{"compound": "IrN2 (iridium nitride)", "space_group": "#14", "system": "[010] axis strained uniaxially by +1%", "method": "DFT-HSE06", "lattice constant a [Å]": 4.810, "lattice constant b [Å]": 4.934, "lattice constant c [Å]": 4.851, "density [g/cm³]": 13.35, "mean distance to the nearest neighbour [Å]": 1.623, "shortest distance from Ir to its first shell of neighbours [Å]": 2.040}
{"compound": "Ag4InSn2Sb (silver indium tin antimonide)", "space_group": "#139", "method": "DFT-PBEsol", "lattice constant a [Å]": 5.677, "lattice constant c [Å]": 11.33, "density [g/cm³]": 8.234, "mean distance to the nearest neighbour [Å]": 2.817}